Calculated properties

formula  space group  case  functional  density of electronic states g(E) within roughly 0.2 eV on either side of the Fermi level [states/eV per atom]
Ti₃MoN₂  Imm2  uniaxial [010] strain of +1.5%, laterally clamped  MS2  0.719